Computed values

## gaseous SiMeCl3, name: trichloro(methyl)silane
G0W0@ωB97X-D3(BJ)//ωB97X-D3(BJ) results
binding energy of occupied level 7, counted from the highest, with levels of like energy grouped: 17.6 eV

## Si2N2O (Cmc21), F on O's site, net spin 1 μB at charge 0 and 0 μB at charge -1, in a metastable form at charge -1
HSE06 results
remark: one charge is never the lowest (negative U)
acceptor level (0/-) above Ev: 4.57 eV
acceptor level (0/-) below Ec: 2.02 eV

## the gas-phase oxidative addition Rh(C2H4)2(acac) + CH3CH2I → Rh(C2H4)2(C2H5)(acac)I, acac: acetylacetonate
ωB97X-D3(BJ) results
C–I distance in the product (broken bond): 3.20 Å
Mayer bond order of the broken C-I bond in the product: 0.00
distance between the newly bonded Rh and C atoms in the product: 2.07 Å
Mayer bond index for the Rh-C bond formed in the product: 0.97
distance between the newly bonded Rh and I atoms in the product: 2.61 Å
Mayer bond index for the Rh-I bond formed in the product: 0.98

## C on O's site with added H near the interface of amorphous Al2O3 on amorphous InGaZnO4, 0.1 Å into the amorphous InGaZnO4 from interface 2
HSE06 results
remark: one site in one model; its depth differs with its charge; not checked against measurements
H binding energy at fixed charge state q = 0 (free-atom reference, positive = bound): 2.65 eV
H binding energy at fixed charge state q = -1 (free-atom reference, positive = bound): 4.07 eV

## *SiClI → *SiI + *Cl on Mo5Si3(110) (Si-terminated)
harmonic transition-state theory on optB88-vdW//rev-vdW-DF2 results
remark: the same calculation in rev-vdW-DF2 missed its lab check on barriers
log10 k_fwd (s⁻¹) at 200 °C: 4.4
log10 k_fwd (s⁻¹) at 300 °C: 5.8
log10 k_fwd (s⁻¹) at 400 °C: 6.8
300 °C reverse rate constant per site at unit coverages, log10(k/s⁻¹): 3.1

## amorphous In-Ga-Zn oxide (In:Ga:Zn = 2:1:3), In atom (bonded to 6 O; 3.98 Å from the defect) at an O vacancy holding one H (charge -1; as H on metal; the missing O was bonded to 1 In and 3 Zn; nearest metals In at 1.6 Å, Zn at 2.0 Å, Zn at 2.0 Å, Zn at 2.2 Å and Zn at 3.1 Å)
r2SCAN results
remark: not checked against measurements; a learned potential made the glass; it may ionize in a larger cell; metals trap two of the electrons, and in HSE06 such forms are almost never as stable as charge +1; without the cell's charged background, about 0.2 eV higher per unit of positive charge; with the core hole its sign may differ
In 1s binding energy shift in the initial-state approximation, relative to the In mean in the pristine film: -0.37 eV
In 1s binding energy shift in the initial-state approximation, relative to the same atom without the defect: -0.19 eV

## HfO2 (hafnium oxide) (Pca2_1, #29), yttrium atom occupying a hafnium lattice site paired with an aluminum atom occupying a hafnium lattice site, charge -1, spin 1/2, about C1 symmetry, nucleus: O with 1 Al at 1.99 Å, 2 Hf at 2.06 to 2.19 Å and 1 O at 2.28 Å, 2.28 Å from the atom with the most spin
HSE06 results
remark: this charge is never the stable one; the electron may be partly the host's own
oxygen-17 hyperfine interaction tensor eigenvalue closest to zero: -8.97 MHz
oxygen-17 hyperfine interaction tensor eigenvalue with the middle absolute value: -9.79 MHz
largest-magnitude principal value of the ¹⁷O hyperfine tensor: -138 MHz
core-polarization contribution to the ¹⁷O isotropic hyperfine coupling constant: 36.6 MHz

## Si(111), with one OH on each top Si atom, ordered monolayer of the silanetriol C18H40O3Si (O-H* + R-Si(OH)3 → O-Si(OH)2R* + H2O, R = octadecyl), 3.13 molecules per nm², 2 per cell
rev-vdW-DF2 results
remark: this kind of calculation missed its lab check; the silanes aren't cross-linked
coating thickness t (highest atom of the surface before coating to highest atom of the monolayer, H ignored): 14.9 Å

## 2×2 In adatom structure of clean InN(000-1), reaction HCl(g) → Cl* + H* (dissociative adsorption; Cl goes to the In adatom and H to the N rest atom) at an adatom and the nearest rest atom (bare In and bare N), 1.30 nm² cell
r2SCAN+rVV10 results
remark: this method missed its lab check on barriers; no saddle was found
activation energy relative to the initial point of the path: 0.00 eV

## elementary step AlH3(N(CH3)3)(ads) → AlH3(ads) + N(CH3)3(ads) on Rh(111) bearing an Al precoverage of 11.9 nm⁻², 1.01 nm² cell
optB88-vdW//rev-vdW-DF2 results
remark: the same calculation in rev-vdW-DF2 missed its lab check on clean surfaces' barriers; the barrier may be too high, as the path starts above the reactants' lowest state; the saddle has no imaginary mode on a rigid slab; the surface itself rearranges; the layer rearranges into a higher form than its reference, and a lower one may exist; the search may have missed a lower arrangement of the layer; the saddle is mainly another motion than the bond's breaking; further bonds break past the saddle
barrier height from the adsorbed reactant to the transition state: 0.53 eV
transition-state level on the energy profile, with the gas-phase reactant as zero: -1.13 eV

## HfZrO4 (Pc), Ta on Hf's site next to interstitial H, polar orthorhombic phase, Hf and Zr in alternate (001) planes, charge +1, spin 1/2, about C1 symmetry, nucleus: Ta with 7 O at 2.01 to 2.31 Å, part of the defect and with the most spin
r2SCAN on HSE06 geometries results
remark: this charge is never the stable one
spin density integrated over the atom's Voronoi cell: 0.635 electrons

## A-lanthanum oxide, interstitial aluminum atom
r2SCAN results
remark: the spin is unsure; a lower state may be missing
number of unpaired electrons (q = +3): 0.0
number of unpaired electrons (q = +1): 0.0
number of unpaired electrons (q = 0): 1
number of unpaired electrons (q = -1): 0.0
Al local moment for q = 0 (PAW sphere): 0.00 Bohr magnetons

## Ru(0001) (clean surface), surface Ru atom (bonded to 9 Ru, and to O of the adsorbate; 0.1 Å above the adsorbate-free surface's top heavy atom) beside intact adsorbed Hf(MeCp)2Me(OMe), coverage 0.63 per nm²
RPBE ΔSCF on r2SCAN+rVV10 geometries results
remark: its lab check passed, but had no case like this; partly dissociated, with a bond stretched by over 18%; at best metastable, as a reacted form is lower
Ru 3d5/2 binding energy (referenced to the Fermi level, calibrated to one measured line): 279.82 eV
EB(Ru 3d5/2) − EB(substrate Ru 3d5/2): -0.18 eV

## antipolar orthorhombic (Pbca) Hf0.75Zr0.25O2 with Mg on 6.25% of the cation sites and compensating vacancies on 3.12% of the O sites, stress-free, one quasi-random Hf23Zr7Mg2O62 cell
HSE06 on r2SCAN+rVV10 geometries results
remark: not checked against measurements
ΔE relative to the polar Pca2_1 phase: -8.9 meV per formula unit

## α-quartz silica (P3_221, #154), arsenic atom occupying a silicon lattice site paired with an aluminum atom occupying a silicon lattice site, in its lowest form at each charge
r2SCAN results
remark: the pair may not be bound; not checked against measurements
transition level (0/2-) above Ev: 4.54 eV
pressure coefficient of the (0/-2) charge transition level with respect to the valence band edge: 64 meV/GPa
pressure coefficient of EC − ε(0/-2): 29 meV/GPa

## 3C-SiC (F-43m), Co on Si's site, net spin 3 μB at charge 0 and 4 μB at charge -1, in a metastable form at charge 0
HISS results
remark: the spin is unsure; such values missed their lab check
PL band width W(0 K) for electron capture by the 0 state: 0.36 eV
emission FWHM at 0 K for hole capture in charge state -1: 0.33 eV

## solid Fe(C14H14O) (C14H14O has SMILES CC(CC([O-])=C1C=CC=C1)c1cc[cH-]c1), molecular crystal, space group P212121, 4 formula units per primitive cell
r2SCAN-D4//rev-vdW-DF2 results
remark: the same calculation in rev-vdW-DF2 missed its lab check on differences between like compounds; melting and decomposition are ignored; this method overstates metal-organics' vapor pressures, on average over tenfold
log10(p_vap/Pa) at 25 °C: -1.4
log10(p_vap/Pa) at 75 °C: 1.1
log10(p_vap/Pa) at 125 °C: 3.0
log10(p_vap/Pa) at 175 °C: 4.5
sublimation point at 1 Torr: 373 K

## one Cd atom on free-standing pristine monolayer 1T-PtS2, at the transition state for passing through
r2SCAN+rVV10 results
remark: the highest hop lies on one face, not in the crossing
distance from the sheet's mid-plane: 1.74 Å
Bader charge of Cd: 0.75 e
Hirshfeld moment on Cd: 0.01 Bohr magnetons
total magnetization: 0.0 Bohr magnetons
r_min(Cd–S): 2.36 Å
r_min(Cd–Pt): 2.71 Å

## one adsorbed titanium atom at a step with a triangular microfacet (B type) on the (111) surface of silver
r2SCAN+rVV10 results
remark: this method missed its lab check on metal adatoms; the adatom is metastable, as it's lower once it enters or rearranges the surface
adsorption energy of the adatom attached to the step from the lower terrace, free-atom reference (negative = bound): -3.431 eV

## upward diffusion of subsurface hydrogen at the Al/Ru-terminated (110) facet of RuAl, 1.3 H atoms/nm², from its most stable site 2.15 to 4.3 Å deep to that up to 2.15 Å deep
RPBE on rescaled rev-vdW-DF2 geometries results
remark: not checked against measurements
zero-point-exclusive overall barrier height: 0.22 eV

## HfN (hafnium nitride) (Fm-3m, #225), yttrium diffusing by the vacancy mechanism, on Hf's site, paired with a vacancy of Hf
r2SCAN results
remark: not checked against measurements; activation energies built on it missed their lab check
Em (3D): 4.67 eV
energy of the highest solute–vacancy exchange transition state above the lowest-energy solute–vacancy pair: 4.35 eV

## TaC (tantalum carbide) (Fm-3m, #225), palladium diffusing by the vacancy mechanism, on C's site, paired with a vacancy of C, rich limits set by the pure elements or spontaneous vacancies, ignoring other compounds
r2SCAN results
remark: this method missed its lab check; diffusion in real samples may be far faster
Q with thermal equilibrium vacancies (Ta-rich limit): 3.21 eV
Q with thermal equilibrium vacancies (C-rich limit): 3.84 eV

## Ni(iPr-amd) adsorbed on Ni/Si-terminated NiSi(010) (axes b < a < c), iPr-amd: N,N'-diisopropylacetamidinate
rev-vdW-DF2 results
remark: this method missed its lab check
formation energy (reference phases: Ni(s), CH4(g), NH3(g), H2(g)): 4.08 eV

## hydrogenated amorphous silicon carbide (SiC:H) with 42% H (modelled as Si40C44H60), reaction Si-C + CH3OH → Si-OCH3 + H-C of one molecule with one Si-C bond, at one 1.88 Å bond picked as typical, with the attacked Si bonded to 3 C and 1 Si, and the leaving C to 2 H and 2 Si at angles of 101°, 113° and 116° to the bond
r2SCAN on r2SCAN+rVV10 geometries results
remark: barely checked against measurements; the glass is a bond-switching model; probably about 0.2 eV too low, to judge by coupled cluster on molecules
reaction barrier measured from the free molecule and the empty glass: 3.31 eV
reaction barrier measured from the molecule's most stable state beside the bond: 2.95 eV